Computed values

With TASK, we obtain for vacant O site near the boundary between Al2O3 and In0.5Ga0.5As(110) (3.3 Å into the amorphous Al2O3 from interface 2, the lower (110) face of In0.5Ga0.5As against Al2O3, at a site bonded to 3 Al) (remark: one site in one model; shallow levels aren't counted) a stable charge across the gap of In0.5Ga0.5As of 0.00 e.